{"formula": "SrCaSi4", "sg": "P-3m1", "case": "(11-20) surface, 7.8 Å film", "xc": "BEEF-vdW", "remark": "doubtful: it includes the strain energy of another functional's geometry", "specific surface energy [J/m2]": 0.7}
{"formula": "LiAg3Ru2O6", "sg": "C2/m", "case": "(010) facet, t_film = 4.4 Å", "xc": "LDA", "density of states within about 0.2 eV of the Fermi energy [states/eV per atom]": 0.501, "spin polarization ratio near the Fermi energy [%]": -17.41, "largest on-site spin moment [μ_B]": 0.140}
{"formula": "Zr4GaC2", "sg": "Cmcm", "case": "Hf incorporated on the Zr sublattice (4-fold site), site fraction 1/24", "xc": "MS-PBEl", "remark": "doubtful: it includes the strain energy of another functional's geometry", "energy of substitution [eV]": 0.2}
{"formula": "ordered MoS0.5Se1.5", "case": "As incorporated on the Se sublattice (site 2 of 3) in a sheet, site fraction 1/18", "xc": "HSE06", "remark": "doubtful: the k-mesh, or the interpolation on it, may be too coarse", "computed largest spacing between adjacent energy levels near the Fermi level [eV]": 1.875}
{"formula": "Ga5NPAs3", "sg": "Cm", "xc": "HSE06", "computed min. direct gap [eV]": 0.601}
{"formula": "Cr2AlInSe6", "sg": "Cm", "xc": "HSE06", "largest on-site spin moment [μ_B]": 3.190}
{"formula": "scheelite strontium tungsten oxide", "xc": "r2SCAN", "computed largest spacing between adjacent energy levels near the Fermi level [eV]": 4.846, "computed energy of the lowest unoccupied state relative to the highest occupied state [eV]": 4.846}
{"formula": "CdHg2SeO6", "sg": "P-1", "case": "(100) facet, t_film = 11.9 Å", "xc": "HSEsol", "computed electronic band gap [eV]": 2.8}